SrZn15Ge16As8P24 (P1), no spin | r2SCANh | calculated band gap: 1.75 eV
CaSe3 (P-42_1m) | DFT (r2SCAN) | calculated band gap: 1.30 eV
MgTi3N4 (Cmmm) | hybrid DFT (HSE06) | calculated band gap: 0.00 eV
Cu9SbAs2S12 (I-42m) | hybrid DFT (HSE06) | calculated band gap: 1.09 eV
Er3InS6 (Cmc2_1) | DFT (r2SCAN) (remark: 4f levels left out) | calculated band gap: 2.38 eV
Gd7Ni8AlO16 (P-1) | hybrid DFT (HSE06) | calculated band gap: 2.18 eV
MgHgS2 (P-4m2) | hybrid DFT (HSE06) | calculated band gap: 2.08 eV
Ag4Zn7In4GeTe16 (I-4) | HSEsol | calculated band gap: 0.67 eV